Within HSE06 on r2SCAN geometries, a Zn atom (neighbours O at 1.93, 2.06, 2.09 and 2.14 Å; nearest metal Zn at 2.76 Å; 2.09 Å from the defect) at an O vacancy holding one H (charge 0; as H on metal; the missing O was bonded to 2 Ga and 1 Zn; nearest metals Ga at 1.7 Å, Ga at 2.0 Å, Zn at 2.1 Å, Zn at 2.5 Å and Zn at 3.4 Å) in a-GaZnO (Ga:Zn = 1:2) (remark: a learned potential made the glass; this form is never the stable one in HSE06) is found to have a s-orbital spin population in the atom's PAW sphere of 0.025 electrons, an on-site p spin magnetisation within the PAW radius of 0.033 electrons and a d spin density integrated over the atom's PAW sphere of 0.015 electrons.
Within r2SCAN, an In atom (neighbours O at 2.04, 2.08, 2.15, 2.17 and 2.19 Å; nearest metal Ga at 2.99 Å; 4.38 Å from the defect) at an O vacancy with one H 3.5 Å away (charge 0; as H on metal; the missing O was bonded to 2 In, 1 Ga and 1 Zn; the metals nearest to the vacant site are Zn at 1.9 Å, In at 1.9 Å, Zn at 2.7 Å, In at 2.7 Å and In at 3.5 Å) in amorphous In-Ga-Zn oxide (In:Ga:Zn = 4:1:1) (remark: a learned potential made the glass; it may ionize in a larger cell; this form is never the stable one in HSE06) is found to have a s-orbital spin population in the atom's PAW sphere of 0.002 electrons, an on-site p spin magnetisation within the PAW radius of 0.001 electrons and a d spin density integrated over the atom's PAW sphere of 0.000 electrons.